Calculated properties

Q: What does PBEsol+U+SOC give for CuAgGa4As2Te4 (space group C222) (remark: doubtful: it includes the strain energy of another functional's geometry)?
A: The mixing energy relative to CuGa2AsTe2 and AgGa2AsTe2 in the I-4m2 structure is 3.419 meV per atom.